First-principles data

formula, symmetry, method, result
tetragonal ordered In₀.₅Ga₀.₅, No. 123, r2SCAN+rVV10, "plasma frequency for light polarized along a 11.17 eV; b-axis plasma frequency 11.17 eV; ωp,c 10.88 eV; free-carrier plasma frequency along the direction where it is highest 11.17 eV"
tetragonal CaSe₂Te₈Y₂, No. 115, r2SCAN, "plasma frequency for light polarized along a 8.70 eV; b-axis plasma frequency 8.70 eV; ωp,c 0.24 eV; r2SCAN Drude plasma frequency averaged in the layer plane 8.70 eV"
Ag2Sn, P-3m1, r2SCAN+rVV10, "plasma frequency for light polarized along a 8.35 eV; b-axis plasma frequency 8.35 eV; ωp,c 7.25 eV; free-carrier plasma frequency along the direction where it is highest 8.35 eV"
monoclinic Bi₃Pb, No. 12, r2SCAN+rVV10, "plasma frequency for light polarized along a 2.15 eV; b-axis plasma frequency 2.39 eV; ωp,c 1.99 eV; free-carrier plasma frequency along the direction where it is highest 2.39 eV"
tetragonal CsCuNiP₂, No. 129, r2SCAN, "plasma frequency for light polarized along a 5.32 eV; b-axis plasma frequency 5.32 eV; ωp,c 0.38 eV; ratio of the second-smallest to the smallest plasma frequency 14.1"
trigonal Hg₂Sn, No. 164, r2SCAN+rVV10, "plasma frequency for light polarized along a 7.47 eV; b-axis plasma frequency 7.47 eV; ωp,c 8.33 eV; free-carrier plasma frequency along the direction where it is highest 8.33 eV"
monoclinic NaTe₃W₃, No. 12, r2SCAN+rVV10, "plasma frequency for light polarized along a 0.34 eV; b-axis plasma frequency 2.99 eV; ωp,c 0.34 eV; highest plasma frequency ωp in any direction 2.99 eV; ωp,max/ωp,mid 8.0"
monoclinic KRuTa₂Te₃, No. 11, r2SCAN, "plasma frequency for light polarized along a 0.36 eV; b-axis plasma frequency 2.60 eV; ωp,c 0.32 eV; maximum-to-median ratio of the three plasma frequency components, calculated with r2SCAN 6.4"
cubic BaO₆Sn₂Tl, No. 225, r2SCAN+rVV10, "plasma frequency for light polarized along a 2.47 eV; b-axis plasma frequency 2.47 eV; ωp,c 2.47 eV; free-carrier plasma frequency along the direction where it is highest 2.47 eV"
trigonal As₂O₆Tl, No. 162, r2SCAN+rVV10, "plasma frequency for light polarized along a 2.42 eV; b-axis plasma frequency 2.42 eV; ωp,c 3.55 eV; free-carrier plasma frequency along the direction where it is highest 3.55 eV"
tetragonal In₄MgN₅, No. 82, r2SCAN+rVV10, "plasma frequency for light polarized along a 2.65 eV; b-axis plasma frequency 2.65 eV; ωp,c 2.63 eV; free-carrier plasma frequency along the direction where it is highest 2.65 eV"
aurostibite (gold diantimonide), -, r2SCAN+rVV10, "plasma frequency for light polarized along a 4.96 eV; b-axis plasma frequency 4.96 eV; ωp,c 4.96 eV; free-carrier plasma frequency along the direction where it is highest 4.96 eV"